Calculated properties

ilmenite-type NaNbO3 (R-3), (10-11) surface, 4.5 Å film by GGA-PBE → average nearest-neighbor distance ⟨d_NN⟩ 1.939 Å, film thickness (nucleus to nucleus) 3.890 Å, minimum distance between any two atoms 1.777 Å
NaSn₂(100) (Fmmm, #69), 9.3 Å thick layer by GGA-PBEsol → average nearest-neighbor distance ⟨d_NN⟩ 3.088 Å, film thickness (nucleus to nucleus) 7.290 Å, minimum distance between any two atoms 2.953 Å
PdNiSi₂(010) (Pmn2₁, #31), 16.1 Å thick layer by GGA-PBEsol → average nearest-neighbor distance ⟨d_NN⟩ 2.330 Å, film thickness (nucleus to nucleus) 14.93 Å, minimum distance between any two atoms 2.252 Å
CaAl₂PbSi(112̄0) (P3m1, #156), 6.5 Å thick layer by GGA-PBE → average nearest-neighbor distance ⟨d_NN⟩ 2.680 Å, film thickness (nucleus to nucleus) 5.505 Å, minimum distance between any two atoms 2.472 Å